Calculated properties

According to r²SCAN, Sn2Ti2S5Se3 (P3m1, #156) (using the Hf2Sn2S5Se3 cell parameters) has a calculated energy band gap of 0.53 eV.
According to PET-OMAD-S (machine-learned potential), Sn4HgPt2 (R-3m, #166) has a C44 of 16.63 GPa, a ν (Hill average) of 0.392, a polycrystalline longitudinal sound velocity of 3.128 km s⁻¹, an isotropic aggregate VS of 1.321 km s⁻¹ and a ΘD (elastic) of 156.9 K.
At the HSE level, Sc2AgAsSe2 (I-4m2, #119) shows a calculated energy band gap of 1.93 eV.
At the rVV10 level, C16H48Ge4Ga2P2 (P-1, #2) shows a calculated min. direct gap of 3.656 eV.
At the MACE-MPA-0 (machine-learned potential) level, PtCo6Rh (P4/mmm, #123) shows a C44 of 138.6 GPa, a ν (Hill average) of 0.270, a polycrystalline longitudinal sound velocity of 5.616 km s⁻¹, an isotropic aggregate VS of 3.155 km s⁻¹ and a ΘD (elastic) of 454.8 K.
According to TASK, Cd3Mg3Se2Te4 (P3m1, #156) has a calculated min. direct gap of 2.550 eV.
According to SOGGA11, HfWCSi (R3m) has a density of states within about 0.2 eV of the Fermi energy of 0.251 states/eV per atom and an average Fermi velocity of 3.410 10⁵ m/s.
At the r2SCAN+D3(BJ) level, C10H2F2O2S2 (C2/c, #15) shows a conduction-band effective mass of 4.36 m_e.